First-principles data

We ran HSE06-D3(BJ)//r2SCAN+rVV10 on the ligand transfer O* + NbF5 → O-NbF4* + F*, which hands F to a top In atom (originally bonded to 5 O) on bare bixbyite In2O3(111) (1.78 nm² cell) (remark: not checked against measurements; a higher saddle may lie on the way) and found that its intrinsic activation energy (relative to the adsorbed reactant) is 1.03 eV, its transition-state energy relative to the separated reactants is -1.50 eV and its reverse activation barrier, E_a,rev is 0.63 eV.